Calculated properties

DFT-r2SCAN run on Sr2PdRhO6 (No. 12) finished: enthalpy of formation = -1.7 eV per atom